Calculated properties

amorphous Si2N2O with surface concentrations [NH2] = 1.7 nm⁻², [OH] = 3.4 nm⁻² and [NH] = 3.4 nm⁻², etch step (*N)(*O)2Si(NH2) + HF(g) → (*O)2SiF(NH2) + *NH (HF breaking the Si-N back bond, with a neighbouring group of the surface as the proton's relay), Si site with initial bond lengths Si-O 1.63, 1.64 Å and Si-N 1.71, 1.72 Å, breaking the 1.72 Å bond, 1.18 nm² cell | r2SCAN+rVV10 (remark: its edge-sharing tetrahedra may be unusually reactive; one patch of a glass that a learned potential made; one site of one small amorphous model; the surface is metastable, as it has a lower form) | Si–F distance of the newly created bond at the product geometry: 1.62 Å | O–H distance of the newly created bond at the product geometry: 0.96 Å | N–H distance of the newly created bond at the product geometry: 1.01 Å
the gas-phase insertion BBr3 + SiF2 → BBr2SiBrF2 | transition-state theory with Eckart tunneling on ωB97M-V//ωB97X-D3(BJ) (remark: this method missed its lab check on rates; may be far slower at low pressure) | common logarithm of the high-pressure limiting rate coefficient in cm³ molecule⁻¹ s⁻¹ at 100 °C: -15.8 | common logarithm of the high-pressure limiting rate coefficient in cm³ molecule⁻¹ s⁻¹ at 200 °C: -15.4 | common logarithm of the high-pressure limiting rate coefficient in cm³ molecule⁻¹ s⁻¹ at 300 °C: -15.2 | common logarithm of the high-pressure limiting rate coefficient in cm³ molecule⁻¹ s⁻¹ at 400 °C: -15.0
AlN (aluminum nitride), beryllium–zinc complex (Be_Al–Zn_Al), charge +1, spin 3/2, about Cs symmetry, nucleus: Al with 4 N at 1.87 to 1.92 Å, 3.79 Å from the atom with the most spin, mean of 2 alike | HSE (remark: a lower, rearranged state exists; a state with opposed spins is lower; the ground state is unsure; the isotropic part lacks core polarization) | a_iso(²⁷Al): -8.47 MHz | ²⁷Al dipolar hyperfine coupling b (A∥ = a_iso + 2b): 0.35 MHz
bare Ni(111), ordered monolayer of the thiol C12H10S (R-SH → RS* + ½ H2, R = biphenyl-4-yl), 3.21 molecules per nm², 1 per cell | optB88-vdW on rev-vdW-DF2 geometries (remark: this kind of calculation missed its lab check; such changes were mostly too negative; noisy by about 0.05 eV) | work function change upon coating: -1.39 eV
amorphous Ga-Zn oxide (Ga:Zn = 5:1), O vacancy holding one H (charge 0; as H on metal; the missing O was bonded to 3 Ga; nearest metals Ga at 1.8 Å, Ga at 1.9 Å, Ga at 2.5 Å, Ga at 3.0 Å and Zn at 3.0 Å) | r²SCAN (remark: not checked against measurements; a learned potential made the glass; this form is never the stable one in HSE06) | square root of the second central moment of the full EPR spectrum due to In, Ga and H hyperfine interactions: 64.2 mT | standard deviation σ of the entire In, Ga and H hyperfine pattern in ESR after removing the nucleus with the largest contribution: 24.1 mT | participation ratio P of the spin distribution (~170-atom cell, whole cell = 1): 0.042
InGaZnO4 (IGZO) (P2/m), iridium atom occupying a gallium lattice site, Ga and Zn ordered in rows, charge 0, spin 1, about Cs symmetry, nucleus: Ir with 5 O at 2.02 to 2.10 Å, part of the defect and with the most spin | HSE | integrated spin magnetization in the atom's Voronoi volume: 1.442 electrons | site-projected net spin of s character (PAW sphere): 0.098 electrons | spin-up minus spin-down p occupation in the atom's PAW sphere: 0.022 electrons | d contribution to the site's PAW-sphere spin magnetisation: 1.308 electrons | Nf↑ − Nf↓ in the atom's PAW sphere: 0.001 electrons
a single Sb adatom at a close-packed step of Rh(100) | RPBE | adsorption energy difference between the foot of the step and the terrace (step minus terrace, negative if the step is favored): -0.131 eV
gaseous PGMEA, name: 1-methoxy-2-propyl acetate | CCSD(T)//ωB97X-D3(BJ) (remark: not checked against measurements) | ionization energy (adiabatic, cation rearranged): 8.46 eV
the aqueous cleavage of the Ti-N bond of Ti(OH)3-NHTi(OH)3 (a cluster model of the oxidised surface of a nitride of Ti) by acetic acid, 3 further explicit waters, etchant at 1 mol/L, a path on which the metal first binds the new group | ωB97M-V/SMD//B3LYP-D4 (remark: this method missed its lab check; includes the metal's uptake of water; the metal may hold too few waters; forms with a further bridge, which can be much lower, were left out) | electronic energy of the pre-reaction complex with respect to the separated reactants: -121.9 kJ mol⁻¹ | relative electronic energy of TS1 (Ti–O bond forming, separated reactants = 0): -101.8 kJ mol⁻¹ | reaction intermediate electronic energy (bond not yet cleaved, incoming non-water group coordinated to the metal, zero at infinitely separated reactants): -131.5 kJ mol⁻¹ | Eel(product complex) − Eel(separated reactants): -170.9 kJ mol⁻¹
4H-SiC(11-20), clean before adsorbing 7.5 O nm⁻², 1.07 nm² supercell | r2SCAN+rVV10 (remark: a rebuilt layer, which a real surface needn't reach) | mean Bader charge before modification of surface Si bonded to 1 O of the added atoms: 2.84 e | mean Bader charge of surface Si bonded to 1 added O, after modification: 2.76 e | dbb(Si–C), mean over intact back bonds, before modification, surface Si bonded to 1 added O: 1.876 Å | mean interatomic distance along intact Si–C back bonds in the modified surface, for surface Si binding 1 added O: 1.865 Å
polar Pca2₁ HfO2 with cation-site fractions of 3.12% Mg and 3.12% W, zero pressure, single Hf30MgWO64 SQS realization, lowest switching path found with all atoms free to move independently, 32 f.u. | DFT-LDA (remark: not checked against measurements) | energy barrier for polarization reversal: 55.9 meV per formula unit
AuAl2 (Fm-3m), In migration by the vacancy mechanism, on Al's site, paired with a vacancy of Al | PBEsol on r2SCAN geometries (remark: not checked against measurements; activation energies built on it missed their lab check) | activation energy for migration in three dimensions: 0.95 eV | E_saddle,max (solute hops) − E_min (solute–vacancy pair): 0.73 eV
a-InGaZnO (In:Ga:Zn = 3:1:1), In atom (bonded to 6 O; 3.69 Å from the defect) at an O vacancy with one H 2.8 Å away (charge -1; as H on metal; the missing O was bonded to 3 In; the metals nearest to the vacant site are In at 1.6 Å, In at 1.8 Å, In at 2.3 Å, In at 3.2 Å and Ga at 3.6 Å) | LAK on r2SCAN geometries (remark: such values missed their lab check, which had only other elements; a learned potential made the glass; it may ionize in a larger cell; metals trap two of the electrons, and in HSE06 such forms are almost never as stable as charge +1) | C_Q (e²qQ/h) of ¹¹⁵In: -272 MHz
alpha-quartz SiO2 (P3221), As on Si's site next to S on O's site, charge 0, spin 1/2, about C1 symmetry, nucleus: O with 1 Si at 1.63 Å and 1 As at 1.79 Å, 4.02 Å from the atom with the most spin | r2SCAN on HSE06 geometries (remark: in a test radical the isotropic part was over 25% off the all-electron value) | ¹⁷O Fermi contact term: -105 MHz | A_dip(¹⁷O) (A∥ = A_iso + 2A_dip): -32.7 MHz
polar Pca2₁ HfO2 with cation-site fractions of 3.12% Ba and 3.12% Mo, zero pressure, single Hf30BaMoO64 SQS realization, uniform (no nucleation or domain walls) switching via Pbcm with through-plane O displacement past the cations | r2SCAN+rVV10 (remark: this method missed its lab check; real films switch at far lower fields) | intrinsic switching field from the maximum slope of the energy path, forward: 17.4 MV/cm | intrinsic coercive field from the maximum slope of the switching path, backward: 18.9 MV/cm
solid Hf(C9H19O4Si2)2(OSiMe3)2 (C9H19O4Si2 has SMILES C[Si](C)(C)OC(=O)C=C([O-])O[Si](C)(C)C), molecular crystal, C2/c symmetry, primitive-cell Z = 2, hypothetical structure with the Zr analogue as template | r2SCAN-D4//rev-vdW-DF2 (remark: the same calculation in rev-vdW-DF2 missed its lab check on differences between like compounds) | static sublimation energy without vibrational contributions: 149.0 kJ mol⁻¹ | enthalpy of sublimation at 298 K: 144.6 kJ mol⁻¹ | static sublimation energy (D4 dispersion term only): 114.7 kJ mol⁻¹